Formula; Symmetry; Functional; Result; expt.
Al8O5(BO4)(BO3)3; C2/m; r2SCAN shifted to the HSE06 gap; "long-wavelength refractive index 1.59; ε_inf 2.52; real refractive index (589 nm) 1.60; long-wavelength Δn 0.031; birefringence (λ = 589 nm) 0.032; Abbe number 87"; -
LaYO2I2; P4mm; r2SCAN+rVV10; "me* (DOS) 2.2 m0; CB effective density of states at 300 K 8e+19 cm⁻³; energy separation to the next conduction band 0.28 eV; effective mass of holes 0.89 m0; hole DOS effective mass 6.4 m0; valence-band effective DOS at 300 K 4.1e+20 cm⁻³"; -
orthorhombic BiNpCl₂F₆; Pmmn, #59; r2SCAN+rVV10; mean atomic volume 18.8 Å³ per atom; -
triclinic Sr₄Hf₃ZrO₁₂; P1̄, #2; r2SCAN meta-GGA; bulk elastic modulus 165 GPa; -
tetragonal Sr₄CaF₁₀; I4/m, #87; r2SCAN meta-GGA; mean atomic volume 15.6 Å³ per atom; -
orthorhombic Eu₅V₃O₇S₆; Pmmn, #59; r2SCAN meta-GGA; "worst-axis ρ0λ 193 ×10⁻¹⁶ Ω m²; spin polarization P of the electric current 100 %"; -
triclinic C₁₀H₁₂S₄; P1̄, #2; r2SCAN+rVV10; "modulus of rigidity (G) 6.6 GPa; Young's modulus (Y) 17.0 GPa; Poisson's coefficient ν 0.28; mass density 1.58 g/cm^3; modulus of hydrostatic compression 11.6 GPa; elastic anisotropy (universal index) 11"; -
K2CuF5; P4/mmm; r2SCAN meta-GGA; largest spin magnetic moment in an atom-centered sphere 1.14 μ_B; -
monoclinic CsFeF₃; C2/c, #15; r2SCAN+U; magnetic moment 0.27 μB/atom; CsFeF3 (6H, P63/mmc): saturation moment per atom = 0.262 μB
monoclinic AuAlTe; C2/m, #12; r2SCAN+rVV10; "Au 5d contribution to N(EF) in states per eV per Au atom 0.010; Al 3p contribution to N(EF) in states per eV per Al atom 0.066; Te 5s contribution to N(EF) in states per eV per Te atom 0.006; Te 5p contribution to N(EF) in states per eV per Te atom 0.078"; -
Ti2RhIr5; Amm2; r2SCAN meta-GGA; "imaginary dielectric function ε2 (interband only) at 3 eV 35; imaginary dielectric function ε2 (interband only) at 5 eV 10"; -
RbMo6Se7; R-3; r2SCAN meta-GGA; "⟨V_Bader⟩(Rb) 29.9 Å^3; ⟨V_Bader⟩(Mo) 14.4 Å^3; ⟨V_Bader⟩(Se) 30.9 Å^3"; -
ScNi2Zn; Fm-3m; r2SCAN meta-GGA; "lightness in the CIE L*a*b* color space 75; CIE 1976 a* coordinate 4; color parameter b* -1; colour coordinate C* (CIELAB) 4"; -
monoclinic YScIn₂Te₄; P2/m, #10; r2SCAN+rVV10; "Te 5s electron count per atom (filled states) 1.7; EF-referenced center of mass of the occupied Te 5s partial DOS -11.96 eV; Te 5p electron count per atom (filled states) 4.6; EF-referenced center of mass of the occupied Te 5p partial DOS -3.51 eV"; -
hexagonal Zr₁₀Al₃Sb₃; P6̄2m, #189; r2SCAN meta-GGA; "nearest-neighbour Zr–Zr distance 2.78 Å; closest Zr–Al contact distance 2.86 Å; closest Zr–Sb contact distance 2.90 Å"; -
monoclinic BaSrCaAu₂; C2/m, #12; r2SCAN meta-GGA; density of states at the Fermi level with spin-orbit coupling 0.53 per eV per atom; -